Within r2SCAN+rVV10, Th5Sn4 (P63/mcm) is found to have a net magnetization of 0.00 μB/atom.
Nb3Rh7 (Cmmm) was studied in DFT (r2SCAN), where its net magnetization equals 0.00 μB/atom.
Within DFT (r2SCAN), FeCo3Ge (R3m) is found to have a net magnetization of 1.54 μB/atom.
Within r2SCAN+U, Zn3CoFe8O16 (P-4m2) is found to have a net magnetization of 0.00 μB/atom.
LiIn4AlSe8 (P-42m) was studied in r2SCAN+rVV10, where its net magnetization equals 0.00 μB/atom.
ScAs5O14 (Pnma) was studied in DFT (r2SCAN), where its net magnetization equals 0.00 μB/atom.
In5Te (P-1) was studied in r2SCAN+rVV10, where its net magnetization equals 0.00 μB/atom.
Within DFT (r2SCAN), NiPtGe2 (P21/m) is found to have a net magnetization of 0.00 μB/atom.